{"formula": "Ag2HgSnS2Se2", "sg": "Fmm2", "xc": "LDA", "formation energy [eV per atom]": -0.24}
{"formula": "Pd3Au", "sg": "I4/mmm", "case": "at 4 GPa", "xc": "r²SCAN", "remark": "without LO-TO splitting", "maximum zone-center phonon frequency (no LO-TO splitting) [1/cm]": 211}
{"formula": "Y4Au3Li", "sg": "P4/mmm", "xc": "HSE", "formation energy [eV per atom]": -0.68}
{"formula": "CuO", "sg": "P4_2/mmc", "xc": "r²SCAN", "near-Fermi-level density of states (DOS, window half-width ≈ 0.2 eV) [states/eV per atom]": 0.554, "average Fermi velocity [10⁵ m/s]": 2.952}
{"formula": "CaMg2Cd3", "sg": "P4/mmm", "xc": "HSE", "formation energy [eV per atom]": -0.19}
{"formula": "calcite-type ScBO3", "sg": "R-3c", "xc": "r²SCAN", "elastic modulus C44 [GPa]": 82.67, "highest zone-center phonon frequency of the computed cell [1/cm]": 1221, "Hill-averaged Poisson ratio": 0.290, "v_L (polycrystal) [km s⁻¹]": 9.223, "transverse elastic wave velocity in the polycrystal [km s⁻¹]": 5.018, "Debye temperature (elastic) [K]": 771.4}
{"formula": "ThO2", "sg": "Fm-3m", "case": "at 3 GPa", "xc": "HSE", "theoretical direct band gap [eV]": 6.280, "lab value": "ThO2 (Fm-3m) at ambient pressure: band gap = 5.75 eV"}
{"formula": "MgZn2F6", "sg": "P-31m", "case": "at 8 GPa", "xc": "GGA-PBEsol", "ε_s": 7.0}
{"formula": "CaMgTi2O6", "sg": "R3", "xc": "revTPSS", "remark": "doubtful: it includes the strain energy of another functional's geometry", "mixing energy relative to MgTiO3 and CaTiO3 in the R-3 structure [meV atom⁻¹]": 6.886}
{"formula": "PdCuO2", "sg": "C2/m", "xc": "MACE-MPA-0 (machine-learned potential)", "remark": "without LO-TO splitting", "maximum zone-center phonon frequency (no LO-TO splitting) [1/cm]": 550}
{"formula": "Sc2S2Se", "sg": "Immm", "xc": "GGA-PBEsol", "remark": "without LO-TO splitting", "maximum zone-center phonon frequency (no LO-TO splitting) [1/cm]": 328}
{"formula": "V3S2", "sg": "I4/mmm", "case": "at 1.5 GPa", "xc": "HSE06+D3(BJ)", "near-Fermi-level density of states (DOS, window half-width ≈ 0.2 eV) [states/eV per atom]": 0.354}
{"formula": "ZrIn3", "sg": "I4/mmm", "case": "+2.4% (001) biaxial strain, out-of-plane dimension fixed", "xc": "HSE", "lowest Γ-point phonon frequency excluding acoustic modes (imaginary reported as negative) [1/cm]": 70.06}
{"formula": "MgCd2PClI2", "sg": "Pm", "xc": "r2SCAN+SOC", "atomic volume [Å³ per atom]": 33.6}
{"formula": "ordered AlP0.25As0.5Sb0.25", "sg": "P-42m", "xc": "GGA-PBEsol", "hole conductivity effective mass (directional harmonic mean) [mₑ]": 0.239, "G_H [GPa]": 37.33, "VRH Young's modulus [GPa]": 95.02, "elastic modulus C11 [GPa]": 103.6, "elastic modulus C12 [GPa]": 52.48}
{"formula": "tetragonal Mn3Ga", "case": "uniaxial strain ∥ [001]: +2%, transverse dimensions constant", "xc": "WC", "theoretical bandgap energy [eV]": 0.00, "lab value": "unstrained Mn3Ga (tetragonal DO22, I4/mmm): band gap = 0 eV (a metal, no gap)"}